compound	space group	theory	result
Ni₃Mn₂V(PO₄)₆	#146	r2SCAN+U	plasma frequency 0.52 eV; rms Fermi velocity 0.61 ×10⁵ m/s; resistivity times mean free path 122 ×10⁻¹⁶ Ω m²; lowest plasma frequency 0.49 eV; highest plasma frequency 0.56 eV; resistivity times mean free path along best axis 99.5 ×10⁻¹⁶ Ω m²
Hf₂PdSi₂	#127	DFT-r2SCAN	plasma frequency 2.88 eV; rms Fermi velocity 3.83 ×10⁵ m/s; resistivity times mean free path 26.4 ×10⁻¹⁶ Ω m²; lowest plasma frequency 2.63 eV; highest plasma frequency 3.00 eV; resistivity times mean free path along best axis 23.4 ×10⁻¹⁶ Ω m²
La₂Pd₃GaAl₄	#115	DFT-r2SCAN	plasma frequency 3.97 eV; rms Fermi velocity 4.39 ×10⁵ m/s; resistivity times mean free path 15.1 ×10⁻¹⁶ Ω m²; lowest plasma frequency 2.24 eV; highest plasma frequency 4.59 eV; resistivity times mean free path along best axis 11.6 ×10⁻¹⁶ Ω m²
Sc2TiIr5B2	P4/mbm	DFT-r2SCAN	plasma frequency 3.46 eV; rms Fermi velocity 5.16 ×10⁵ m/s; resistivity times mean free path 22.7 ×10⁻¹⁶ Ω m²; lowest plasma frequency 0.77 eV; highest plasma frequency 5.89 eV; resistivity times mean free path along best axis 8.00 ×10⁻¹⁶ Ω m²
CeFeSiN	#129	DFT-r2SCAN	plasma frequency 2.23 eV; rms Fermi velocity 1.90 ×10⁵ m/s; resistivity times mean free path 24.2 ×10⁻¹⁶ Ω m²; lowest plasma frequency 1.66 eV; highest plasma frequency 2.47 eV; resistivity times mean free path along best axis 19.3 ×10⁻¹⁶ Ω m²
Pd₂ZrSb	#194	DFT-r2SCAN	plasma frequency 3.57 eV; rms Fermi velocity 3.88 ×10⁵ m/s; resistivity times mean free path 17.1 ×10⁻¹⁶ Ω m²; lowest plasma frequency 1.97 eV; highest plasma frequency 4.15 eV; resistivity times mean free path along best axis 13.1 ×10⁻¹⁶ Ω m²
La2Ag4Al5	Fmmm	DFT-r2SCAN	plasma frequency 3.16 eV; rms Fermi velocity 4.79 ×10⁵ m/s; resistivity times mean free path 25.8 ×10⁻¹⁶ Ω m²; lowest plasma frequency 2.60 eV; highest plasma frequency 3.43 eV; resistivity times mean free path along best axis 21.3 ×10⁻¹⁶ Ω m²
Pd₇AgAu₄	#2	DFT-r2SCAN	plasma frequency 4.00 eV; rms Fermi velocity 3.31 ×10⁵ m/s; resistivity times mean free path 13.5 ×10⁻¹⁶ Ω m²; lowest plasma frequency 3.47 eV; highest plasma frequency 4.53 eV; resistivity times mean free path along best axis 11.6 ×10⁻¹⁶ Ω m²
BaSr	#65	DFT-r2SCAN	plasma frequency 2.07 eV; rms Fermi velocity 3.93 ×10⁵ m/s; resistivity times mean free path 48.4 ×10⁻¹⁶ Ω m²; lowest plasma frequency 1.86 eV; highest plasma frequency 2.36 eV; resistivity times mean free path along best axis 36.4 ×10⁻¹⁶ Ω m²
MnPd₇P₂	#139	DFT-r2SCAN	plasma frequency 4.58 eV; rms Fermi velocity 5.47 ×10⁵ m/s; resistivity times mean free path 15.3 ×10⁻¹⁶ Ω m²; lowest plasma frequency 4.53 eV; highest plasma frequency 4.69 eV; resistivity times mean free path along best axis 15.0 ×10⁻¹⁶ Ω m²
FePt2Au	R-3m	DFT-r2SCAN	plasma frequency 6.17 eV; rms Fermi velocity 6.21 ×10⁵ m/s; resistivity times mean free path 8.71 ×10⁻¹⁶ Ω m²; lowest plasma frequency 3.25 eV; highest plasma frequency 7.20 eV; resistivity times mean free path along best axis 6.68 ×10⁻¹⁶ Ω m²
Sc₃PtGa₃	#12	DFT-r2SCAN	plasma frequency 2.92 eV; rms Fermi velocity 3.56 ×10⁵ m/s; resistivity times mean free path 22.2 ×10⁻¹⁶ Ω m²; lowest plasma frequency 1.96 eV; highest plasma frequency 4.01 eV; resistivity times mean free path along best axis 12.8 ×10⁻¹⁶ Ω m²
Sc₂ZrCo₂	#15	DFT-r2SCAN	plasma frequency 2.48 eV; rms Fermi velocity 2.31 ×10⁵ m/s; resistivity times mean free path 19.6 ×10⁻¹⁶ Ω m²; lowest plasma frequency 2.16 eV; highest plasma frequency 2.95 eV; resistivity times mean free path along best axis 14.5 ×10⁻¹⁶ Ω m²
Sr₂Au₄Sn₃Sb	#115	DFT-r2SCAN	plasma frequency 4.39 eV; rms Fermi velocity 7.13 ×10⁵ m/s; resistivity times mean free path 19.4 ×10⁻¹⁶ Ω m²; lowest plasma frequency 3.29 eV; highest plasma frequency 4.85 eV; resistivity times mean free path along best axis 15.9 ×10⁻¹⁶ Ω m²
SrLa₃Al₈	#156	DFT-r2SCAN	plasma frequency 3.13 eV; rms Fermi velocity 3.95 ×10⁵ m/s; resistivity times mean free path 21.8 ×10⁻¹⁶ Ω m²; lowest plasma frequency 3.08 eV; highest plasma frequency 3.21 eV; resistivity times mean free path along best axis 21.1 ×10⁻¹⁶ Ω m²
Co2PtS4	Fd-3m	DFT-r2SCAN	plasma frequency 3.25 eV; rms Fermi velocity 3.80 ×10⁵ m/s; resistivity times mean free path 19.2 ×10⁻¹⁶ Ω m²
Ga₂Al	#123	DFT-r2SCAN	plasma frequency 10.40 eV; rms Fermi velocity 13.5 ×10⁵ m/s; resistivity times mean free path 6.56 ×10⁻¹⁶ Ω m²; lowest plasma frequency 9.82 eV; highest plasma frequency 10.68 eV; resistivity times mean free path along best axis 6.31 ×10⁻¹⁶ Ω m²
YV₂B₆	#191	DFT-r2SCAN	plasma frequency 3.48 eV; rms Fermi velocity 3.91 ×10⁵ m/s; resistivity times mean free path 16.9 ×10⁻¹⁶ Ω m²; lowest plasma frequency 3.34 eV; highest plasma frequency 3.75 eV; resistivity times mean free path along best axis 14.4 ×10⁻¹⁶ Ω m²
MgPdIn₅	#123	DFT-r2SCAN	plasma frequency 7.01 eV; rms Fermi velocity 10.9 ×10⁵ m/s; resistivity times mean free path 11.6 ×10⁻¹⁶ Ω m²; lowest plasma frequency 6.66 eV; highest plasma frequency 7.18 eV; resistivity times mean free path along best axis 11.2 ×10⁻¹⁶ Ω m²
V₂Rh₉Ir	#123	DFT-r2SCAN	plasma frequency 4.81 eV; rms Fermi velocity 3.47 ×10⁵ m/s; resistivity times mean free path 8.45 ×10⁻¹⁶ Ω m²; lowest plasma frequency 4.12 eV; highest plasma frequency 5.11 eV; resistivity times mean free path along best axis 7.51 ×10⁻¹⁶ Ω m²
Cu7Ag3	P4/mmm	DFT-r2SCAN	plasma frequency 8.53 eV; rms Fermi velocity 11.2 ×10⁵ m/s; resistivity times mean free path 7.73 ×10⁻¹⁶ Ω m²; lowest plasma frequency 8.18 eV; highest plasma frequency 8.70 eV; resistivity times mean free path along best axis 7.24 ×10⁻¹⁶ Ω m²
Zn₃Al₄	#191	DFT-r2SCAN	plasma frequency 9.42 eV; rms Fermi velocity 12.9 ×10⁵ m/s; resistivity times mean free path 7.55 ×10⁻¹⁶ Ω m²; lowest plasma frequency 8.95 eV; highest plasma frequency 10.30 eV; resistivity times mean free path along best axis 6.67 ×10⁻¹⁶ Ω m²
ThAu₂Ge₂	#139	DFT-r2SCAN	plasma frequency 3.95 eV; rms Fermi velocity 6.25 ×10⁵ m/s; resistivity times mean free path 20.7 ×10⁻¹⁶ Ω m²; lowest plasma frequency 3.46 eV; highest plasma frequency 4.17 eV; resistivity times mean free path along best axis 18.5 ×10⁻¹⁶ Ω m²
Ta2V4Zn3N3	C2/c	DFT-r2SCAN	plasma frequency 2.54 eV; rms Fermi velocity 2.55 ×10⁵ m/s; resistivity times mean free path 20.7 ×10⁻¹⁶ Ω m²; lowest plasma frequency 1.77 eV; highest plasma frequency 2.85 eV; resistivity times mean free path along best axis 16.0 ×10⁻¹⁶ Ω m²
SrY₂In₃	#123	DFT-r2SCAN	plasma frequency 3.56 eV; rms Fermi velocity 4.73 ×10⁵ m/s; resistivity times mean free path 21.2 ×10⁻¹⁶ Ω m²; lowest plasma frequency 2.21 eV; highest plasma frequency 4.07 eV; resistivity times mean free path along best axis 16.6 ×10⁻¹⁶ Ω m²
CaZrIr₂	#123	DFT-r2SCAN	plasma frequency 5.25 eV; rms Fermi velocity 8.00 ×10⁵ m/s; resistivity times mean free path 14.8 ×10⁻¹⁶ Ω m²; lowest plasma frequency 4.92 eV; highest plasma frequency 5.85 eV; resistivity times mean free path along best axis 11.4 ×10⁻¹⁶ Ω m²
NiTi4S8	R-3m	DFT-r2SCAN	plasma frequency 1.89 eV; rms Fermi velocity 2.35 ×10⁵ m/s; resistivity times mean free path 35.3 ×10⁻¹⁶ Ω m²; lowest plasma frequency 1.26 eV; highest plasma frequency 2.14 eV; resistivity times mean free path along best axis 28.2 ×10⁻¹⁶ Ω m²
Y₂IrZn	#225	DFT-r2SCAN	plasma frequency 5.09 eV; rms Fermi velocity 6.39 ×10⁵ m/s; resistivity times mean free path 12.3 ×10⁻¹⁶ Ω m²
BaRhIn2	Cmcm	DFT-r2SCAN	plasma frequency 3.79 eV; rms Fermi velocity 5.74 ×10⁵ m/s; resistivity times mean free path 20.8 ×10⁻¹⁶ Ω m²; lowest plasma frequency 2.93 eV; highest plasma frequency 4.34 eV; resistivity times mean free path along best axis 16.0 ×10⁻¹⁶ Ω m²
Mg3Rh3Ga	Cmmm	DFT-r2SCAN	plasma frequency 4.58 eV; rms Fermi velocity 6.81 ×10⁵ m/s; resistivity times mean free path 16.9 ×10⁻¹⁶ Ω m²; lowest plasma frequency 4.40 eV; highest plasma frequency 4.92 eV; resistivity times mean free path along best axis 15.2 ×10⁻¹⁶ Ω m²
Hf₆Ni₂S	#12	DFT-r2SCAN	plasma frequency 2.87 eV; rms Fermi velocity 2.80 ×10⁵ m/s; resistivity times mean free path 18.1 ×10⁻¹⁶ Ω m²; lowest plasma frequency 2.06 eV; highest plasma frequency 3.74 eV; resistivity times mean free path along best axis 11.9 ×10⁻¹⁶ Ω m²
FrInTe	#63	r2SCAN+rVV10	plasma frequency 0.78 eV; rms Fermi velocity 5.14 ×10⁵ m/s; resistivity times mean free path 465 ×10⁻¹⁶ Ω m²; lowest plasma frequency 0.21 eV; highest plasma frequency 1.30 eV; resistivity times mean free path along best axis 181 ×10⁻¹⁶ Ω m²